the gas-phase abstraction B(CH3)3 + NH2 → B(CH2)(CH3)2 + NH3
functional: r2SCAN-D4//ωB97X-D3(BJ)
H(products) − H(reactants) at 298 K: -44.0 kJ/mol